{"formula": "CdHgZn2S4", "sg": "No. 8", "case": "uniaxial strain ε = -0.75% along [010]", "xc": "evGW0@r2SCAN", "computed minimum direct energy gap [eV]": 2.164}
{"formula": "In2GaAlN4", "sg": "No. 156", "case": "cell parameters taken from Sc2GaAlN4", "xc": "HSE12s", "computed minimum direct energy gap [eV]": 1.919}
{"formula": "KRhTe2", "sg": "No. 166", "xc": "PBEsol0", "computed minimum direct energy gap [eV]": 1.997}
{"formula": "GaAl2B2Sb5", "sg": "No. 160", "xc": "CAM-B3LYP", "computed minimum direct energy gap [eV]": 2.641}